Calculated properties

Ge-site Os in rutile GeO₂ (charge +1, spin 3/2, about D2h symmetry, nucleus: O with 3 Ge at 1.88 to 1.90 Å, 3.92 Å from the atom with the most spin, mean of 8 alike) was studied in DD-PBE0 on HSE06 geometries (remark: the ground state is unsure), where its isotropic hyperfine parameter a for ¹⁷O equals -0.68 MHz, its anisotropic ¹⁷O hyperfine coupling constant b (A∥ = a + 2b) equals -0.34 MHz, its ¹⁷O nuclear quadrupole coupling e²Qq/h equals 7.99 MHz and its site spin magnetisation (Voronoi-cell integration) equals 0.004 electrons.

polar orthorhombic ZrO₂ (space group 29) with cation-site Nd at 6.25% and compensating O vacancies on 1.56% of the O sublattice ((111) film at -2% biaxial strain, one quasi-random Zr30Nd2O63 cell) was studied in r²SCAN+rVV10, where its density equals 6.175 g/cm³ and its effective polar phonon frequency equals 294 cm^-1.

C at an interstitial site near the interface between (11-20)-oriented 4H-SiC and its SiO₂ overlayer (1.3 Å into the amorphous SiO2 from interface 2, bonded to 1 C + 1 H + 1 O + 1 Si at charge +2, bonded to 1 O + 2 Si at charge -2) was studied in DFT-r2SCAN (remark: one site in one model; includes a wider rearrangement of the stack; the defect moves or rebonds away from this site; the same calculation in HSE06 missed its lab check), where its effective correlation energy U_eff at charge state 0 equals 3.90 eV and its effective correlation energy U_eff at charge state -1 equals -0.55 eV.

B on N's site next to O on N's site in h-BN (space group P63/mmc) (at the measured lattice, charge +1, atom: O with 3 B at 1.46 to 1.52 Å, part of the defect) was studied in PBEsol ΔSCF on r²SCAN geometries (remark: such values missed their lab check), where its O 1s XPS chemical shift vs. O on the N site (q = +1) equals -0.39 eV.

Within DFT-r2SCAN, an O atom (bonded to 1 Ga and 3 Zn; 2.55 Å from the defect) at an O vacancy holding one H (charge +1; as H on metal; the missing O was bonded to 2 Ga and 1 Zn; nearest metals Zn at 1.9 Å, Ga at 2.0 Å, Ga at 2.4 Å, Zn at 3.2 Å and Ga at 3.3 Å) in a-Ga-Zn-O (cation ratio Ga:Zn = 1:2) (remark: such values missed their lab check; a learned potential made the glass) is found to have a NQCC C_Q for ¹⁷O of 3.42 MHz and a η_Q of 0.82.

Within ωB97M-V/SMD//B3LYP-D4, the third transition state in the aqueous cleavage of the Ti-N bond of TiF3-NHTi(OH)3 (a cluster model of the oxidised surface of a nitride of Ti) by H2O2 (keeping its O-O bond) (3 further explicit waters, etchant at 1 mol/L, a path on which the metal first binds the new group; at this point: H transfer) is found to have a Wiberg bond order (WBO) of the titanium–nitrogen bond to the leaving group of 0.45, a partial charge on the central Ti from IAO population analysis of 1.59 e and a leaving N atom charge (IAO) of -0.95 e.

Within r²SCAN with HSE06 band edges, Y-site Cd in trigonal YOF (in the growth that favours it most, with chemical potentials relative to the elements of -1.42 eV for Cd and -8.27 eV for Y) (remark: the defect may not keep this charge in a larger cell; an unsure finite-size correction; not checked against measurements) is found to have a formation energy at the VBM for charge state -5 of 29.23 eV.

Tc on Zn's site in wurtzite ZnO (space group P63mc) (net spin 3 μB at charge +2 and 4 μB at charge +1, in a metastable form at charge +2) was studied in DFT-r2SCAN (remark: such energies were too low in their lab check), where its vertical optical transition energy for electron ionization at q = +1 equals 1.10 eV and its photon energy of vertical emission on hole capture at charge +1, if radiative equals 0.16 eV.

Cl on O's site next to Hf on Al's site in α-Al2O3 (space group R-3c) (charge +1, spin 1/2, about C1 symmetry, nucleus: Al with 6 O at 1.81 to 1.99 Å, 3.19 Å from the atom with the most spin) was studied in DFT-HSE06 (remark: the isotropic part lacks core polarization), where its smallest-magnitude principal value of the ²⁷Al hyperfine tensor equals 13.7 MHz, its intermediate-magnitude principal value of the ²⁷Al hyperfine tensor equals 14.8 MHz and its largest-magnitude principal value of the ²⁷Al hyperfine tensor equals 16.5 MHz.

Within DFT-PBEsol, a 3-atom Cu cluster on bare InP(110) (lowest form found, unreacted with the surface) (remark: the same calculation in r2SCAN+rVV10 missed its lab check; an atom lies within the surface; may include a change of the surface itself; includes the cost of raising sunken adatoms to the surface; includes a change of depth between the clusters; the intact adatom is only metastable; rests on an intact structure that is metastable against reacting with the surface; the flat form isn't level) is found to have an energy to remove one atom from the cluster as an isolated adatom of 0.33 eV.

A Ga atom (bonded to 4 O; 3.15 Å from the defect) at interstitial H (charge -1; as H on metal; nearest metals Zn at 1.8 Å, In at 1.9 Å, Ga at 2.6 Å, Ga at 3.0 Å and In at 3.0 Å) in amorphous multicomponent oxide with In, Ga and Zn cations in a mole ratio of 3:2:1 was studied in LAK on r²SCAN geometries (remark: such values missed their lab check; a learned potential made the glass; usually not the lowest form at this charge), where its C_Q (e²qQ/h) of ⁷¹Ga equals -11.7 MHz.

The etch step CH2F2(g) → CH2F (on 1 As) + F (on 1 Ga) (CH2F2 breaking its C-F bond) on clean GaAs(110) surface (1.35 nm² cell) was studied in r²SCAN+rVV10, where its ZPE correction to E_a (adsorbed state → TS) equals -0.05 eV, its zero-point energy correction to the TS energy with respect to the isolated reactants equals -0.03 eV, its ΔE_ZPE of adsorption into the pre-reaction state equals 0.02 eV and its zero-point energy difference, product minus isolated reactants equals -0.03 eV.